Crystal	Space group	Functional	Volume of the structure optimised with an ML potential alone [Å^3/atom]	Formation energy (MLIP relaxation, no DFT) [eV/atom]	ΔE_hull from MLFF-only structural relaxation [meV atom⁻¹]
HfVP	I4/mmm	the learned potential PET-OMATPES, at its own relaxed structure and not DFT's	14.91	-1.137	14
Zn2Ge3O8	R-3m	a learned potential, which relaxed it where DFT didn't	10.44	-1.873	95
hexagonal Mo2SrN3	P-6m2, no. 187	a learned potential, which relaxed it where DFT didn't	11.33	-0.531	157
Mg4Cu3Bi4	P-42m	a learned potential, which relaxed it where DFT didn't	21.97	-0.161	32
Y2Zr3Pt2Sn	Cmcm	a learned potential, which relaxed it where DFT didn't	21.93	-0.804	85
Mg3Cu4In2	R-3m	a learned potential, which relaxed it where DFT didn't	16.82	-0.091	35
HfPbB	Cmcm	a learned potential, which relaxed it where DFT didn't	18.18	-0.463	147
tetragonal Tl2Pt5WCs	P4/mmm, no. 123	a learned potential, which relaxed it where DFT didn't	22.08	-0.192	30
tetragonal PtIrCsAs2	I-4m2, no. 119	a learned potential, which relaxed it where DFT didn't	23.14	-0.408	73
BaSr3Al8	P4/mmm	a learned potential, which relaxed it where DFT didn't	27.09	-0.252	56
orthorhombic In2Ba3N2	Cmcm, no. 63	a learned potential, which relaxed it where DFT didn't	28.60	-0.490	55
tetragonal Bi2OS2	P4/nmm, no. 129	a learned potential, which relaxed it where DFT didn't	21.29	-0.627	-8
monoclinic Tl3Ge2O4F	C2, no. 5	the learned potential PET-MAD, at its own relaxed structure and not DFT's	20.47	-1.337	134
hexagonal BiCuYb	P6_3mc, no. 186	a learned potential, which relaxed it where DFT didn't	23.23	-0.560	14